| formula | symmetry | system | theory | remark | result |
|---|---|---|---|---|---|
| SrGeOSe2 | P212121 | La_Sr, 1 out of 8 | r²SCAN | - | M_tot per cell 1 μB; largest single-site spin moment (m_max) 0.209 μB |
| hafnium sulfide HfS3 | P21/m | Rh_Hf, 1 out of 8 | LDA | doubtful: the moment doesn't fit the electron count, so bands are partly filled on this k-mesh | M_tot per cell 0.731 μB; largest single-site spin moment (m_max) 0.138 μB |
| cotunnite HfO2 | Pnma | Ca_Hf, 1 out of 16 | RS-DDH | - | M_tot per cell 2 μB |
| In5Ga3Se5S3 | P3m1 | V_Ga (q = 0) (site 1 of 3), periodic cell with 48 atoms | HSE06+D3(BJ) | doubtful | M_tot per cell 0.500 μB; largest single-site spin moment (m_max) 0.043 μB |
| RbCl | R3m | Se substituting for Cl (site 2 of 2), 1 in 14 | PBEsol+SOC | doubtful: the moment doesn't fit the electron count, so bands are partly filled on this k-mesh | M_tot per cell 0.792 μB; largest single-site spin moment (m_max) 0.379 μB; maximum magnitude of the site-projected orbital moment 0.049 μB |
| Na2H4AlO4Cl | P4/nmm | Cl_i (q = 0), periodic cell with 48 atoms | PBEsol+D3(BJ) | - | M_tot per cell 1 μB; largest single-site spin moment (m_max) 0.281 μB |
| potassium actinium bismuth selenide K2AcBiSe4 | P2/m | V_Bi (q = 0), periodic cell with 32 atoms | PBEsol | - | M_tot per cell 2.941 μB; largest single-site spin moment (m_max) 0.254 μB |
| L10 CoPt | - | Pb_Co, 1 out of 16 | r²SCAN | doubtful | M_tot per cell 36.37 μB |
| barium calcium fluoride Ba2CaF6 | Immm | Cs_Ba, 1 out of 8 | PBEsol | - | M_tot per cell 1 μB; largest single-site spin moment (m_max) 0.112 μB |
| potassium copper selenide KCu3Se2 | C2/m | Ni_Cu (9-fold site), 1 out of 18 | r²SCAN | - | M_tot per cell 1 μB; largest single-site spin moment (m_max) 0.741 μB |
| francium nickel chloride Fr2NiCl6 | Fm-3m | V_Cl (q = 0), periodic cell with 36 atoms | r²SCAN | - | M_tot per cell 1 μB; largest single-site spin moment (m_max) 0.849 μB |
| CdZn3Se3Te | R3m | neutral Zn-on-Te antisite, 32-atom cell | r2SCAN+D4 | - | M_tot per cell 2 μB; largest single-site spin moment (m_max) 0.237 μB |
| NaC2O2 | P21/c | N_O (4-fold site), 6.25% N substitution | r²SCAN | - | M_tot per cell 1 μB; largest single-site spin moment (m_max) 0.304 μB |
| phenacite-type Ge3N4 | - | Mn_Ge, 1 out of 18 | LDA | - | M_tot per cell 3 μB; largest single-site spin moment (m_max) 2.482 μB |
| ferroelectric LiNbO3 | R3c | Si_Li, 1 out of 8 | mBEEF | - | M_tot per cell 3 μB; largest single-site spin moment (m_max) 0.420 μB |
| cubic perovskite KTaO3 | - | Al_Ta, 1 out of 8 | LAK | - | M_tot per cell 2 μB; largest single-site spin moment (m_max) 0.215 μB |